compound, symmetry, case, theory, remark, result
Hg2O3Zn, "Cmc21, orthorhombic", "neutral vacant Zn site, 36 atoms per supercell", DFT (r2SCAN), "doubtful: the moment doesn't fit the electron count, so bands are partly filled on this k-mesh", cell spin magnetic moment 0.831 Bohr magnetons; maximum atom-resolved spin moment 0.193 Bohr magnetons
ordered Zn0.5Cd0.5SnAs2, "I-4, tetragonal", -, MACE-MPA-0 (machine-learned potential), -, formation energy from the elements -0.16 eV atom⁻¹
Al2As4Ba2Mg, "C2/m, monoclinic", -, DFT (PBEsol), -, calculated highest occupied to lowest unoccupied eigenvalue gap 0.173 eV
BaCa2Mg, P4mm, "(110) surface, 11.6 Å film", hybrid DFT (HSE06), doubtful, density of states N(E) averaged over approximately EF ± 0.2 eV 1.098 states/eV per atom
Ti4Ni4Ge3Si, Pm, "Fe substituting for Ni (site 1 of 4), 1 in 8", r2SCAN+rVV10, -, density of states N(E) averaged over approximately EF ± 0.4 eV 0.535 states/eV per atom; spin polarization near the Fermi level -12.22 %; cell spin magnetic moment 1.751 Bohr magnetons; maximum atom-resolved spin moment 2.213 Bohr magnetons
ditungsten trinitride, "P63/mmc, hexagonal", -, MS-PBEl, -, density of states N(E) averaged over approximately EF ± 0.4 eV 0.367 states/eV per atom
Ta2NbGa2, P4/mbm, "(100) surface, 3.4 Å film", SevenNet-l3i5 (machine-learned potential), -, E_surf 2.36 J/m²
damiaoite (In2Pt), -, "Mo atom occupying a Pt lattice site, 1 in every 8 substituted", hybrid DFT (HSE06), doubtful, substitution energy 4.05 eV